Computed values

clean ruthenium (0001) surface, reaction [C2H3O2]* + Ti(NMe2)4 → NMe2* + [C2H3O2]Ti(NMe2)3* (Ti(NMe2)4 = tetrakis(dimethylamido)titanium) at a full inhibitor layer of acetic acid (bound by AcOH → C2H3O2* + ½ H2; 7.6 per nm²), A = 1.57 nm², P = 10 Pa; transition-state theory on optB88-vdW//r²SCAN+rVV10 (remark: not checked against measurements; a surface atom is drawn up, over an unknown barrier; from a constrained structure, not a true saddle; its electronic state is in doubt; the final products' energy is unknown; with estimated vibrations); log10 of the net rate per site in s⁻¹, ignoring competing reactions (150 °C) -67.5; log10 of the net rate per site in s⁻¹, ignoring competing reactions (250 °C) -55.9; log10 of the net rate per site in s⁻¹, ignoring competing reactions (350 °C) -48.0
electron-impact ion-pair formation from gas-phase MnO(OH) yielding MnO⁺ and OH⁻; B2GP-PLYP-D3(BJ)//ωB97X-D3(BJ) (remark: not checked against measurements); thermochemical threshold energy at 0 K 10.46 eV